First-principles data

FeTi4P (I422) was studied in DFT-r2SCAN, where its V/N equals 15 Å³ per atom.